Simulation summary

a free-standing (101) film of 8 cation layers cut from polar orthorhombic (Pca21) HfO2, polar axis c, 1×2 cell, with 1 × (OH⁻ added on the positive face and H⁺ added on the negative face) per 73 Å² cell / r²SCAN+rVV10 (remark: not checked against measurements) / mean bond length of O bound to 2 cations (at the polarization's negative face) 1.98 Å / mean Bader charge of O bound to 2 cations (at the polarization's negative face) -1.24 e / mean bond length of O bound to 3 cations (at the polarization's negative face) 2.12 Å / mean Bader charge of O bound to 3 cations (at the polarization's negative face) -1.31 e / mean bond length of OH bound to 2 cations (at the polarization's negative face) 2.22 Å / mean Bader charge of OH bound to 2 cations (at the polarization's negative face) -0.70 e